First-principles data

formula; space group; method; result
PbPdTi; F-43m; HSE06; calculated band gap 0.60 eV
Cd3Cs4Pt8Zn; P2/m; PBE; "density 8.43 g/cm³; cohesive energy 3.39 eV/atom; states at Fermi level 0.55 per eV per atom"
VW6Mo2As; P4/nmm; r2SCAN, with faces that a learned potential relaxed and DFT didn't; formation energy of a 5 nm particle, from slabs that a learned potential relaxed and DFT didn't 0.160 eV per atom
Cl5KSn2; I4/mcm; HSE06; calculated band gap 3.74 eV